Calculated properties

compound & symmetry & case & functional & remark & result \\
\hline
4H-SiC & P63mc & Cl on C's site next to interstitial F, 4H polytype, charge +1, spin 1/2, on the hexagonal site of C, about C1 symmetry, nucleus: Si with 4 C at 1.87 to 1.90 Å, 3.15 Å from the atom with the most spin & r2SCAN on HSE06 geometries & - & local spin population from Voronoi analysis 0.013 electrons \\
rutile SnO2 & P42/mnm & Co on Sn's site, in its lowest form at each charge & DD-r2SCAN & not checked against measurements & transition level ε(0/-) measured from the VBM 1.33 eV; pressure derivative of the (0/-1) level position above the valence-band maximum 40 meV/GPa; pressure coefficient of E$_{C}$ − ε(0/-1) 14 meV/GPa \\
amorphous indium-zinc oxide (1:5 In:Zn) & - & O atom (bonded to 1 In and 4 Zn; 3.58 Å from the defect) at an O vacancy (charge +2; the missing O was bonded to 2 In and 2 Zn; nearest metals In at 2.4 Å, In at 2.5 Å, Zn at 2.6 Å, Zn at 2.6 Å and Zn at 3.4 Å) & LAK on r2SCAN geometries & such values missed their lab check; a learned potential made the glass & ¹⁷O NMR quadrupolar coupling parameter C_Q 2.87 MHz \\
bare W(110) & - & C atom (in C8H23N4Zr; bonded to 3 H and N; one of 7 alike) of reacted Zr(NMe2)4 (split into C8H23N4Zr (on W) and H (on W)), coverage 0.88 per nm² & RPBE ΔSCF on r2SCAN+rVV10 geometries & not checked against measurements; other products may be lower & core-level C 1s binding-energy shift (relative to C bonded to 3 H and N in gaseous Zr(NMe2)4, a mean over 8 such atoms, after adding the adsorbate-free surface's work function) -0.71 eV \\
monoclinic hafnium(IV) oxide & - & lutetium–titanium defect pair (Lu$_{\mathrm{Hf}}$–Ti$_{\mathrm{Hf}}$), charge +1, spin 1, about C1 symmetry, nucleus: O with 1 Ti at 2.08 Å and 2 Hf at 2.23 to 2.27 Å, with the most spin & r2SCAN on HSE06 geometries & - & ¹⁷O quadrupole coupling constant -11.6 MHz; local spin population from Voronoi analysis 0.713 electrons \\
one Cl atom on free-standing monolayer 1H-WSe2 with one Se vacancy in the upper face & - & where it lands from above & r2SCAN+rVV10 & - & max. harmonic vib. freq. of the guest (frozen host) 266 cm^-1; 2nd highest harmonic wavenumber of the guest with the sheet frozen 217 cm^-1; fixed-sheet ν̃_harm of the 3rd highest guest mode 191 cm^-1 \\
dicobalt hexacarbonyl tert-butylacetylene adsorbed on bare β-Si3N4(0001) & - & molecular adsorption, coverage 0.67 nm⁻² & r2SCAN+rVV10 & partly dissociated, with a bond stretched by over 18%; the surface is metastable, as it has a lower form; at best metastable, as a reacted form is lower in r2SCAN+rVV10; a bond of the surface opens & adsorbate charge state from Bader charge analysis (net charge, electron gain negative) -1.08 e; VL shift upon adsorption -0.03 eV \\
a single Bi adatom at an A step (with a square microfacet) of Hf(0001) & - & - & RPBE & the same calculation in r2SCAN+rVV10 missed its lab check on metal adatoms; the slab's magnetism may be an artefact & E$_{ads}$ at the step foot (vs. free atom, negative = bound) -4.014 eV \\
tetragonal titanium trialuminide (TiAl$_{3}$) & I4/mmm & interstitial sulfur atom (S$_{\mathrm{i}}$), P_H$_{2}$S = P_H$_{2}$ = 1 bar, solid solution only, compounds not considered & PBEsol on rescaled r2SCAN geometries & not checked against measurements & common logarithm of the equilibrium S-to-host atom ratio in solid solution at 100 °C -27.1; common logarithm of the equilibrium S-to-host atom ratio in solid solution at 400 °C -16.4; common logarithm of the equilibrium S-to-host atom ratio in solid solution at 800 °C -11.3 \\
α-Ga2O3 (R-3c) with Zr on 6.25% of the Ga sites (2.6×10²¹ cm⁻³) & - & periodic array of neutral dopants, at the undoped r2SCAN lattice, no spin-orbit coupling & DFT (r2SCAN) & not checked against measurements; one dopant per cell can't show mixed charge states & free-electron count per dopant 1 \\
M-phase (P21/c) Hf$_{0.5}$Zr$_{0.5}$O$_{2}$ (001) film with 6 layers of metal ions and vacuum on both sides & - & Hf and Zr alternating by plane, 2×1 in-plane cell, bare surfaces, substitutional Be on Hf (1) and O vacancies (1) per 53 Å² cell, dopants in the subsurface cation layer at the face with the lower undoped vacuum level & r2SCAN+rVV10 & not checked against measurements & avg. effective CN of Be 3.9; average Be–ligand distance in the first coordination shell 1.706 angstrom; average net Bader charge per Be atom 1.75 e; minimum distance r$_{min}$ from Be to the O vacancy site 3.19 angstrom; average bond vector change in regions remote from the dopants 0.07 angstrom \\
bare GaN(10-10) & - & C atom (bonded to O and Co, and to N of the surface) of intact adsorbed CoCp(CO)2, coverage 1.01 per nm² & r2SCAN+rVV10 & - & length of the C–O bond 1.26 angstrom; length of the C–Co bond 1.93 angstrom; C–N(surf) bond length 1.38 angstrom; vertical distance above the highest heavy atom of the adsorbate-free surface 1.2 angstrom \\
amorphous hydrogenated silicon with 10 at.% hydrogen content (simulated as H$_{12}$Si$_{108}$) & - & reaction Si-Si + CH3OH → Si-OCH3 + H-Si of one molecule with one Si-Si bond, at one 2.45 Å bond picked for a low transition state, with the attacked Si bonded to 1 H and 3 Si, and the leaving Si to 4 Si at angles of 109°, 119° and 122° to the bond, in the product & r2SCAN+rVV10 & a learned potential made the glass & internuclear distance r(Si–Si), attacked atom to leaving atom 3.94 angstrom; Si–O distance (attacked atom to the molecule's O) 1.66 angstrom; separation of the migrating hydrogen from the molecule-derived oxygen 4.19 angstrom; leaving Si–transferred H separation 1.50 angstrom \\
Si vacancy near the interface of a ZrO$_{2}$/SiO$_{2}$ stack on Si(001) & - & interface 1: upper (001) face of Si next to SiO$_{2}$, distance into Si: 7.2 Å, site coordination: 4 Si & TASK & one site in one model; a nearby site is lower; a lower state of another sort isn't counted; the defect moves or rebonds away from this site; the same calculation in HSE06 missed its lab check & effective electron correlation energy, U_eff, of the defect in charge state 0 0.38 eV \\
MgO & Fm-3m & Nb on Mg's site, charge 0, spin 3/2, about Oh symmetry, nucleus: Nb with 6 O at 2.21 Å, part of the defect and with the most spin & DD-PBE0 on HSE06 geometries & transition-metal guests' couplings missed their lab check; the orbital term is left out, and may be large & axial part (A∥ − A$_{iso}$)/2 of the niobium-93 hyperfine tensor 0.00 MHz \\
amorphous gallium-zinc oxide (5:1 Ga:Zn) & - & Ga atom (bonded to 4 O at 1.80 to 1.88 Å) (the higher in coupling of 2 such), melt-quench model no. 4, without defects & DFT (r2SCAN) & such values missed their lab check; a learned potential made the glass & quadrupole interaction constant C_Q of the ⁷¹Ga nucleus 26.9 MHz; quadrupolar asymmetry 0.66 \\
OsAl & Pm-3m & neutral Os vacancy, rich limits set by the pure elements or spontaneous vacancies, ignoring other compounds & RPBE on r2SCAN geometries & not checked against measurements & Os-rich formation energy 1.25 eV; Al-rich formation energy 0.53 eV \\
AuAl & P21/m & rearranged defect that replaces one Al with Cl, cell with β = 92° & DFT (r2SCAN) & another form has nearly the same energy & ΔV$_{rel}$, 240-site supercell 16.5 Å³; shortest defect–Al distance 2.27 angstrom; Bader charge of the Cl defect atom -0.95 e \\
wurtzite aluminium nitride & P6$_{3}$mc & lithium–titanium defect pair (Li$_{\mathrm{Al}}$–Ti$_{\mathrm{Al}}$), charge -1, atom: Ti with 4 N at 1.83 to 1.99 Å, part of the defect & DFT (r2SCAN) & - & ground-state Bader charge of Ti 1.99 e \\
reaction H2* + Cl* → HCl* + H* on Si-terminated IrSi(011) (axes b < a < c) precovered with 8.9 Cl per nm² & - & simulation cell of 1.57 nm² in the surface plane & optB88-vdW//rev-vdW-DF2 & not checked against measurements & reaction energy for separately adsorbed reactants and products -0.24 eV \\
(001) surface of monoclinic ZrO$_{2}$, hydroxylated with 7.5 bridging OH per nm² & - & reaction O-Zr(NMe2)3* + H2O → O-Zr(NMe2)2(OH)* + HNMe2 (co-reactant's ligand exchange; following O-H* + Zr(NMe2)4 → O-Zr(NMe2)3* + HNMe2; the grafted Zr is bonded to two O and one OH of the surface), periodic cell with a 1.07 nm² cross section & transition-state theory on rev-vdW-DF2//r2SCAN+rVV10 & r2SCAN+rVV10 missed its lab check on barriers; a higher saddle may lie on the way; a lower path may exist; the barrier may be largely the molecule's release from another site & base-10 logarithm of the forward reaction rate constant (s⁻¹) from the adsorbed complex at 300 °C 7.2; base-10 logarithm of the forward reaction rate constant (s⁻¹) from the adsorbed complex at 400 °C 8.0 \\
amorphous indium-zinc oxide (1:2 In:Zn) & - & In atom (with a share of the trapped electrons; neighbours O at 2.14, 2.15 and 2.20 Å; nearest metal Zn at 2.58 Å; 1.81 Å from the defect) at an O vacancy (charge 0; the missing O was bonded to 2 In and 2 Zn; nearest metals In at 1.8 Å, Zn at 1.8 Å, Zn at 2.5 Å, In at 2.7 Å and Zn at 3.1 Å) & LAK ΔSCF on r2SCAN geometries & not checked against measurements; a learned potential made the glass & In 3d chemical shift in binding energy, referenced to the average of all In sites in the defect-free film -0.27 eV \\
amorphous indium-gallium oxide (1:5 In:Ga) & - & Ga atom (bonded to 5 O and 1 H; to 6 O without the defect; 2.13 Å from the defect) at an O vacancy holding one H (charge +1; as H on metal; the missing O was bonded to 3 Ga; nearest metals Ga at 2.0 Å, Ga at 2.1 Å, Ga at 2.2 Å, In at 3.5 Å and In at 3.7 Å) & DFT (r2SCAN) & not checked against measurements; a learned potential made the glass; without the cell's charged background, about 0.2 eV higher per unit of positive charge; with the core hole its sign may differ & Ga 1s binding energy shift without final-state effects, relative to the Ga average in the defect-free film -0.17 eV; ΔE$_{B}$(Ga 1s, initial state) with respect to the same site in the defect-free cell 0.51 eV \\
process e⁻ + GeF$_{4}$(PH$_{3}$) → GeF$_{3}$(PH$_{3}$)⁻ + F (DEA, gas phase, product anion as loosely associated fragments) & - & - & CCSD(T)//ωB97X-D3(BJ) & not checked against measurements & thermodynamic threshold (T = 0 K) 1.45 eV \\